First-principles data

Compound	Symmetry	System	Theory	Remark	Result
Al4AsSb3	#25	-	hybrid DFT (HSE06)	-	lattice constant a 4.278 Å; lattice constant b 8.563 Å; lattice constant c 6.034 Å; density 4.118 g/cm³; mean distance to the nearest neighbour 2.573 Å
irarsite (IrAsS)	#198	-	DFT-PBEsol	without LO-TO splitting	top optical phonon 390 cm⁻¹
ZrNiCu4	#216	-	DFT (r2SCAN)	-	energy of formation -0.2 eV per atom
Na2HOCl	P4mm	-	r²SCAN+D3(BJ)	-	energy of formation -1.7 eV per atom
MgHf2Au3	#123	2.5 GPa	hybrid DFT (HSE06)	-	density of states within about 0.2 eV of the Fermi level 0.610 states/eV per atom
V5Pd	Cmmm	-	hybrid DFT (HSE06)	-	density of states within about 0.2 eV of the Fermi level 0.635 states/eV per atom
magnesium peroxide	#205	under uniaxial strain of +3% in the [001] direction	DFT (r2SCAN)	-	volume 10 Å³ per atom
In6P3NSb2	#156	-	PET-OMat-S (machine-learned potential)	-	elastic constant C44 20.58 GPa; Poisson's ratio (Hill average) 0.319; Vickers hardness (empirical estimate) 3.036 GPa; longitudinal speed of sound in a polycrystal 3.812 km/s; transverse speed of sound in a polycrystal 1.967 km/s; elastic Debye temperature 216.8 K